Calculated properties

| Compound | Space group | Method | Remark | E − EZB [meV atom⁻¹] |
|---|---|---|---|---|
| 15R-SiC | - | LDA | doubtful: it includes the strain energy of another functional's geometry | -1.07 |
| rock-salt CdTe | Fm-3m | LDA | doubtful: it includes the strain energy of another functional's geometry | 100.6 |
| wurtzite ZnSe | P6₃mc | WC | doubtful: it includes the strain energy of another functional's geometry | 4.50 |